Within PBEsol, Na3Cr3GeO8 [No. 10] is found to have a shortest distance from Cr to its first shell of neighbours of 1.987 Å and a longest distance from Cr to its first shell of neighbours of 2.005 Å.
ordered Cd0.5Zn0.5Te [No. 115] was studied in PBEsol+U, where its theoretical smallest direct gap equals 0.945 eV.